First-principles data

Task: estimate the PBEsol result for Si on Al's site in NiAl (Pm-3m) (remark: not checked against measurements).
Answer: relative formation energy of Si (most stable site = 0) under extreme Ni-rich conditions, at which a native defect forms at no energy cost 0.00 eV, relative formation energy of Si (most stable site = 0) under extreme Al-rich conditions, at which a native defect forms at no energy cost 0.00 eV and formation energy relative to the most stable Si site, at the midpoint of the chemical potential range 0.00 eV